DFT results

YPtAuZn in No. 160
functional: r2SCAN
Y 4d contribution to N(EF) in states per eV per Y atom: 0.74
Pt 5d contribution to N(EF) in states per eV per Pt atom: 0.17
Au 5d contribution to N(EF) in states per eV per Au atom: 0.054
Zn 3d contribution to N(EF) in states per eV per Zn atom: 0.009

ZrCoPdIn in F-43m
functional: r2SCAN
g(EF): 0.34 per eV per atom

NaCd2GaF8 in Cmmm
functional: r2SCAN
formation energy relative to the convex hull: 32 meV atom⁻¹
cohesion energy: 3.80 eV atom⁻¹
density: 4.71 g/cc

Ag2CuRhF6 in P21/c
functional: r2SCAN
G: 11.9 GPa
Young's modulus: 34.1 GPa
Poisson ratio: 0.44
density: 6.42 g/cc
bulk modulus −V(∂P/∂V): 89.9 GPa
universal anisotropy index A^U: 0.16